[r2SCAN] w-aluminum nitride, Ca_{Al}-v_{N}, charge 0, atom: Al with 3 N at 1.85 to 1.90 Å, 1.9 Å from the defect (remark: the vacancy's electrons may be shared out unevenly): Bader charge of Al (ground state) = 1.79 e, change in the Bader charge of Al (from the perfect crystal) = -0.61 e